DFT results

compound & theory & interatomic distance from iridium to the chlorine atom of the leaving ligand in the reactant [Å] & total Wiberg-Mayer bond order to the leaving ligand & relaxed bond force constant k$_{relaxed}$ for the bond that dissociates [N/m] & Bader charge of the leaving ligand in the reactant [e] & electronic dissociation energy to frozen fragments [kJ mol⁻¹] \\
\hline
gas-phase reaction IrCl(PF3)2 → Ir(PF3)2 + Cl & PBE0-D3(BJ) & 2.208 & 0.59 & 278 & -0.49 & 501 \\